DFT results

Formula; Symmetry; Case; Functional; Energy relative to the unstrained cell [meV/atom]; Mean in-plane stress, positive in tension [GPa]
monoclinic Ag4 Ni1 Pd1 Sn2; Pm, #6; ε_biax = -2% in the (001) plane; MACE-MPA-0 (machine-learned potential); 4.263; -1.834